Simulation summary

LiAgCl2 (I-42d) by r2SCAN → mean Bader charge on lithium atoms 0.90 e, mean Bader charge on silver atoms 0.58 e, mean Bader charge on chlorine atoms -0.74 e
La3Pd8In (R3m) by r2SCAN → average volume per atom 19.6 A^3/atom
EuOs4Sb12 (Im-3) by r²SCAN+rVV10 → total DOS at the Fermi energy calculated with SOC 0.81 per eV per atom
LaAlSe2 (Pm) by r2SCAN → C46 0.3 GPa
La2Ni2Ru (C2/c) by r2SCAN → reflectivity at 450 nm 55 %, reflectivity at 550 nm 57 %, reflectivity at 633 nm 58 %, reflectivity at 650 nm 58 %
BaMgO2 (P3121) by GW (G0W0@r²SCAN) → calculated E_gap 5.45 eV
Mg10FeO11 (P-1) by HSE06 → calculated E_gap 3.74 eV
Y4Ru3Au (P4/mmm) by r2SCAN → nearest-neighbour Y–Ru distance 2.90 Å, nearest-neighbour Y–Au distance 3.09 Å
FrDyTe4 (P4/nbm) by r²SCAN+rVV10 → nearest-neighbour spacing d(Te–Te) 2.80 Å, nearest-neighbour Dy–Te distance 3.19 Å, nearest-neighbour Fr–Te distance 3.97 Å
MgIrAs (P-62m) by r2SCAN → unscreened Drude plasma energy 4.43 eV, minimum unscreened plasma energy over polarizations 1.67 eV, lowest-energy plasmon 19.39 eV, αs (opaque sample) 48 %, visible light transmittance of a 10 nm film 36 %, width of the energy range where the principal components of Re ε differ in sign 1.02 eV
Na3La2CeTe6 (C2/m) by r²SCAN+rVV10 → number of electrons in occupied 5d states per La atom 1.8, number of electrons in occupied 4f states per La atom 0.2, DOS-weighted average of E − E_VBM over occupied La 4f states -1.53 eV, number of electrons in occupied 5d states per Ce atom 1.8, number of electrons in occupied 4f states per Ce atom 1.2, DOS-weighted average of E − E_VBM over occupied Ce 4f states -0.13 eV
ScRh2Sb (P4/mmm) by r2SCAN → average volume per atom 16.7 A^3/atom
ZrAlGe (Cmcm) by r2SCAN → mean imaginary part of the interband dielectric function from 800 to 2500 nm 21
YPt2Ga (P63/mmc) by r2SCAN → real part ε1 of the complex permittivity for 633 nm light -4.7, imaginary dielectric function ε2(633 nm) 12
LaPd4B (P6/mmm) by r2SCAN → product of resistivity and electron mean free path along the least favourable axis 43.0 ×10⁻¹⁶ Ω m²
Co4B6O13 (I-43m) by r²SCAN+U → C11 309 GPa, C12 141 GPa, C44 101 GPa